Simulation summary

4H-SiC in P63mc, As on Si's site next to Cl on C's site, on the hexagonal site of C and the hexagonal site of Si, net spin 0 μB at charge 0 and 1 μB at charge -1
functional: HSE06 + one-dimensional multiphonon theory
remark: depends on the cell's size; such values missed their lab check badly, and real capture can be far faster
electron-capture cross section of the 0 charge state at 300 K, direct multiphonon process: 3.5e-17 cm²
electron-capture cross section of the 0 charge state at 150 K, direct multiphonon process: 7.4e-18 cm²
electron-capture cross section of the 0 charge state at 450 K, direct multiphonon process: 8.2e-17 cm²
direct multiphonon rate coefficient for electron capture at T = 300 K into the defect with initial charge q = 0: 7e-10 cm³/s
E_σ for electron capture near 300 K, initial charge state q = 0: 0.06 eV

an extra Ru atom in amorphous As2Se3, charge +3, Fermi level at mid-gap, mean over cells' lowest sites
functional: r²SCAN+rVV10 on r²SCAN geometries
remark: not checked against measurements; a learned potential made the glass; charge or spin leaves the guest in some cells; the guest binds to a flaw of the glass in some cells
insertion energy relative to bulk Ru: 1.81 eV
E_sol (ref. free Ru atom): -4.86 eV